Simulation summary

According to rVV10, Hf2PtS4Se2 (C2/m) has an enthalpy of formation of -1.17 eV per atom.
At the r²SCAN level, rhombohedral In4GaP2Sb3 (No. 160) (keeping the In4GaAs2Sb3 lattice) shows an avg. NN distance r_NN of 2.671 Å and a mean P-site bond distance (CN = 4) of 2.659 Å.
According to HISS, L21 Co2FeAl (under biaxial strain of -1% in the (001) plane) (remark: without LO-TO splitting) has a highest-frequency Γ mode without LO–TO splitting of 356 cm^-1.
At the r²SCAN level, tetragonal ZrAu4 intermetallic (No. 87) (keeping the TiAu4 lattice) shows a lowest zone-centre optic mode frequency (negative when imaginary) of 88.40 cm^-1.
According to r²SCAN, tetragonal Ti2Rh intermetallic (No. 139) (under biaxial strain of -1.2% in the (001) plane) has an out-of-plane strain ε_⊥ for the (001) orientation of 1.203 %.
At the AM05+SOC level, hcp Cd (P63/mmc) (remark: doubtful: the k-mesh, or the interpolation on it, may be too coarse) shows a density of states within about 0.2 eV of the Fermi energy of 0.223 states/eV per atom and an average Fermi velocity of 14.30 10⁵ m/s.
According to B3LYP, AuNO2F6 (P2/m) (at 1 GPa) has a calculated bandgap energy of 4.28 eV.
At the r2SCAN+D3(BJ)-ATM level, monoclinic NbVO5 (niobium vanadium oxide) (No. 11) (remark: doubtful) shows an electron effective mass of 1.20 m_0.
At the HSE06 level, rhombohedral SnGeSTe (No. 160) (remark: doubtful: the k-points may have missed a band edge, or a crossing of bands) shows a calculated smallest valence-to-conduction band gap at the same k-point of 0.419 eV.
At the PBEsol level, hexagonal HfPtGa intermetallic (No. 194) (remark: without LO-TO splitting) shows a highest-frequency Γ mode without LO–TO splitting of 226 cm^-1.
At the PET-OMat-S (machine-learned potential) level, rhombohedral ordered K2S0.5Te0.5 (No. 166) (remark: without LO-TO splitting) shows a highest-frequency Γ mode without LO–TO splitting of 167 cm^-1.
At the r²SCAN level, rhombohedral Mg2Cd3SSe4 (No. 160) (under biaxial strain of +1.5% in the (0001) plane, other dimensions fixed) shows a lowest zone-centre optic mode frequency (negative when imaginary) of 27.35 cm^-1, a mean clamped-ion dielectric constant of 5.356 and an orientationally averaged refractive index in the long-wavelength limit of 2.314.